First-principles data

- AlRu (space group Pm$\bar{3}$m), bound B–vacancy pair, with the vacancy on the Al site,, B with 8 Ru and 6 Al neighbors: r2SCAN B vibrational energy ħω (lowest of three modes, frozen host lattice) 25 meV, intermediate ħω of the three localized B modes in a rigid host lattice 25 meV, highest B vibrational frequency ħω in the rigid-lattice approximation 25 meV
- AlRh (space group Pm$\bar{3}$m), bound B–vacancy pair, with the vacancy on the Rh site,, B with 8 Al and 6 Rh neighbors: r2SCAN B vibrational energy ħω (lowest of three modes, frozen host lattice) 26 meV, intermediate ħω of the three localized B modes in a rigid host lattice 26 meV, highest B vibrational frequency ħω in the rigid-lattice approximation 26 meV
- TiSi2 (space group Fddd), B migration by the interstitial mechanism, at the highest saddle for diffusion in three dimensions, B next to 4 Si and 1 Ti, host Si displaced off the lattice sites: r2SCAN lower vibrational energy ħω of B perpendicular to the migration path (host atoms fixed) 61 meV, ħω of B (stiffer of two modes perpendicular to the path, fixed host) 94 meV
- Al$_{2}$Cu (space group I4/mcm), boron interstitial defect (B$_\text{i}$), lowest-energy site, B coordinated by 5 Al and 2 Cu: r2SCAN B vibrational energy ħω (lowest of three modes, frozen host lattice) 45 meV, intermediate ħω of the three localized B modes in a rigid host lattice 55 meV, highest B vibrational frequency ħω in the rigid-lattice approximation 93 meV
- Mo (space group Im-3m), B migration by the interstitial mechanism, at the highest saddle for diffusion in three dimensions, B next to 4 Mo: r2SCAN lower vibrational energy ħω of B perpendicular to the migration path (host atoms fixed) 88 meV, ħω of B (stiffer of two modes perpendicular to the path, fixed host) 88 meV
- Ir (space group Fm$\bar{3}$m), B$_\text{i}$ migration, B in 4-fold Ir coordination at the rate-determining saddle point for three-dimensional diffusion: r2SCAN lower vibrational energy ħω of B perpendicular to the migration path (host atoms fixed) 103 meV, ħω of B (stiffer of two modes perpendicular to the path, fixed host) 104 meV
- RuSi (space group Pm$\bar{3}$m), bound B–vacancy pair, with the vacancy on the Si site,, B with 4 Ru and 1 Si neighbors: r2SCAN B vibrational energy ħω (lowest of three modes, frozen host lattice) 47 meV, intermediate ħω of the three localized B modes in a rigid host lattice 69 meV, highest B vibrational frequency ħω in the rigid-lattice approximation 69 meV
- TiN (space group Fm$\bar{3}$m), bound B–vacancy pair, with the vacancy on the N site,, B adjacent to 6 Ti: r2SCAN B vibrational energy ħω (lowest of three modes, frozen host lattice) 87 meV, intermediate ħω of the three localized B modes in a rigid host lattice 87 meV, highest B vibrational frequency ħω in the rigid-lattice approximation 87 meV
- AlOs (space group Pm$\bar{3}$m), B$_\text{i}$ migration, rate-limiting transition state for 3D diffusion, B with 4 Os and 1 Al neighbors: r2SCAN lower vibrational energy ħω of B perpendicular to the migration path (host atoms fixed) 50 meV, ħω of B (stiffer of two modes perpendicular to the path, fixed host) 131 meV
- Ni$_{3}$Si (space group Pm$\bar{3}$m), boron interstitial defect (B$_\text{i}$), most favorable position, B 6-fold coordinated by Ni: r2SCAN B vibrational energy ħω (lowest of three modes, frozen host lattice) 96 meV, intermediate ħω of the three localized B modes in a rigid host lattice 96 meV, highest B vibrational frequency ħω in the rigid-lattice approximation 96 meV
- AlTi (space group P4/mmm), bound B–vacancy pair, with the vacancy on the Al site,, B with 8 Ti and 4 Al neighbors: r2SCAN (remark: run without spin, though r2SCAN would give the crystal moments) B vibrational energy ħω (lowest of three modes, frozen host lattice) 15 meV, intermediate ħω of the three localized B modes in a rigid host lattice 15 meV, highest B vibrational frequency ħω in the rigid-lattice approximation 36 meV
- Cu (space group Fm$\bar{3}$m), B$_\text{i}$ migration, B in 6-fold Cu coordination at the rate-determining saddle point for three-dimensional diffusion: r2SCAN lower vibrational energy ħω of B perpendicular to the migration path (host atoms fixed) 52 meV, ħω of B (stiffer of two modes perpendicular to the path, fixed host) 109 meV